6-layer stack of BN in Ab Bc Ca Ab Bc Ab stacking, stacking listed bottom to top, anions in uppercase by rev-vdW-DF2 with spin-orbit coupling (remark: not checked against measurements) => fraction of the CBM probability density in layer 5 from the bottom 46 %, fraction of the CBM probability density in layer 6 from the bottom 6 %